First-principles data

A15 Mo3Pt in Pm-3n, As substituting for Pt, 1 in 8 by SCAN+rVV10 => average DOS within approximately ±0.4 eV of the Fermi level 0.880 states/eV per atom
RuSn2 in I4/mcm, Bi substituting for Ru, 25% Bi by rMS-RPBEl => average DOS within approximately ±0.4 eV of the Fermi level 0.456 states/eV per atom
Y2Pt2Sn in P4/mbm, #127, Ag-for-Pt substitution (AgPt), 1 in 12 by PBEsol => average DOS within approximately ±0.4 eV of the Fermi level 0.511 states/eV per atom
ZrAgAl in P31m, #157 by PBEsol => average DOS within approximately ±0.4 eV of the Fermi level 0.547 states/eV per atom
Sc2Se in P6_3/mmc, #194, Cl-for-Se substitution (ClSe), 1 in 8 by r²SCAN => average DOS within approximately ±0.4 eV of the Fermi level 1.255 states/eV per atom
Pd13Sn2 in P-1, #2 by mBEEF => average DOS within approximately ±0.4 eV of the Fermi level 0.968 states/eV per atom
Nb2VPd9 in P4/mmm, neutral V-on-Nb antisite, 24-atom cell by PBEsol => average DOS within approximately ±0.4 eV of the Fermi level 0.860 states/eV per atom, DOS spin polarization near EF 63.97 %, net spin magnetization integrated over the cell 6.614 Bohr magnetons, max. atomic spin moment ms 1.982 Bohr magnetons
4Hb-TaSe2 in P6_3/mmc, #194, Y-for-Ta substitution (YTa) (site 2 of 2), 1 in 12 by HSEsol => average DOS within approximately ±0.4 eV of the Fermi level 0.438 states/eV per atom
Nb6FeRh in Pm-3, #200 by HSE03 => average DOS within approximately ±0.4 eV of the Fermi level 0.566 states/eV per atom
Cr4NiGaS8 in F-43m, #216 by r²SCAN => average DOS within approximately ±0.4 eV of the Fermi level 0.248 states/eV per atom, DOS spin polarization near EF -82.09 %, max. atomic spin moment ms 2.873 Bohr magnetons
MoRh4 in I4/mmm, #139 by HSE06 => average DOS within approximately ±0.4 eV of the Fermi level 0.717 states/eV per atom
Fe2CoPt3 in P4/mmm, Pd substituting for Pt (site 3 of 4), 16.7% Pd by optB86b-vdW => average DOS within approximately ±0.4 eV of the Fermi level 0.946 states/eV per atom, DOS spin polarization near EF -44.02 %, net spin magnetization integrated over the cell 16.95 Bohr magnetons, max. atomic spin moment ms 2.825 Bohr magnetons
Ba2ScIrO6 in Fm-3m, #225, neutral O monovacancy (VO), 30-atom cell by r²SCAN => average DOS within approximately ±0.4 eV of the Fermi level 0.273 states/eV per atom, DOS spin polarization near EF -80.30 %, net spin magnetization integrated over the cell 6 Bohr magnetons, max. atomic spin moment ms 1.116 Bohr magnetons
Zr2TiNb3N6 in P3m1, #156, neutral Zr monovacancy (VZr) (site 1 of 2), 48-atom cell by r²SCAN => average DOS within approximately ±0.4 eV of the Fermi level 0.361 states/eV per atom
AuAsTe in Pnma, #62, neutral Te monovacancy (VTe), 24-atom cell by SOGGA => average DOS within approximately ±0.4 eV of the Fermi level 0.361 states/eV per atom
Ga7AlN5As3 in P1, #1, P-for-N substitution (PN) (site 3 of 5), 1 in 10 by PBEsol (remark: doubtful: it relaxed to a cell whose proportions differ from the given one's by over 8%) => average DOS within approximately ±0.4 eV of the Fermi level 0.097 states/eV per atom
Ru2Co3Ni in Pm, neutral B interstitial, 36-atom cell by r2SCAN+rVV10 => average DOS within approximately ±0.4 eV of the Fermi level 0.978 states/eV per atom, DOS spin polarization near EF -26.57 %, net spin magnetization integrated over the cell 39.03 Bohr magnetons, max. atomic spin moment ms 2.018 Bohr magnetons
Nb2Ru3Ni3Al4 in P1, #1 by optB86b-vdW => average DOS within approximately ±0.4 eV of the Fermi level 0.561 states/eV per atom
Mn5B3 in Fmmm, #69, C-for-B substitution (CB) (10-fold site), 1 in 12 by PBEsol => average DOS within approximately ±0.4 eV of the Fermi level 0.869 states/eV per atom, DOS spin polarization near EF 27.72 %, net spin magnetization integrated over the cell 25.85 Bohr magnetons, max. atomic spin moment ms 1.347 Bohr magnetons
Au4Cu in C2/m, neutral Cu vacancy, 30-atom cell by r2SCAN+SOC => average DOS within approximately ±0.4 eV of the Fermi level 0.284 states/eV per atom
Zr6FeAs2 in P-62m, #189 by LAK => average DOS within approximately ±0.4 eV of the Fermi level 0.842 states/eV per atom
LaIrPdAs2 in P4/nmm, #129 by r2SCAN+rVV10+SOC => average DOS within approximately ±0.4 eV of the Fermi level 0.423 states/eV per atom
SrZr2Pt2 in I4/mmm by vdW-DF3-opt2 => average DOS within approximately ±0.4 eV of the Fermi level 0.597 states/eV per atom
Pt2CuGa in I4/mmm, #139, neutral Pt monovacancy (VPt), 32-atom cell by LDA => average DOS within approximately ±0.4 eV of the Fermi level 0.276 states/eV per atom
TiPd2 in I4/mmm by LDA => average DOS within approximately ±0.4 eV of the Fermi level 0.667 states/eV per atom
V3Nb2Cr2 in C2/m, #12 by PBEsol => average DOS within approximately ±0.4 eV of the Fermi level 1.172 states/eV per atom, maximum phonon frequency at Γ (simulation cell) 300.2 cm-1
Ti3Ga2N in P4_132, #213, neutral N monovacancy (VN), 24-atom cell by HISS => average DOS within approximately ±0.4 eV of the Fermi level 0.494 states/eV per atom
Zr3O in R-3c, #167, Co-for-Zr substitution (CoZr), 1 in 24 by PBEsol => average DOS within approximately ±0.4 eV of the Fermi level 0.686 states/eV per atom, DOS spin polarization near EF -0.54 %, net spin magnetization integrated over the cell 0.773 Bohr magnetons, max. atomic spin moment ms 0.719 Bohr magnetons
Sc8P3Te3S in R-3m, #166, neutral Te-on-Sc antisite defect (TeSc) (5-fold site), 30-atom cell by rev-vdW-DF2 => average DOS within approximately ±0.4 eV of the Fermi level 0.455 states/eV per atom
Ta5Rh in P4/mmm, Sn substituting for Ta (site 2 of 3), 1 in 20 by r2SCAN+rVV10 => average DOS within approximately ±0.4 eV of the Fermi level 0.748 states/eV per atom
ZrTa2Nb3 in P4/mmm, #123, neutral N interstitial defect (N_i), 24-atom cell by optB88-vdW => average DOS within approximately ±0.4 eV of the Fermi level 1.286 states/eV per atom
Hf4InSn in P4/mcc, Zr substituting for Hf, 1 in 16 by HSE06 => average DOS within approximately ±0.4 eV of the Fermi level 0.513 states/eV per atom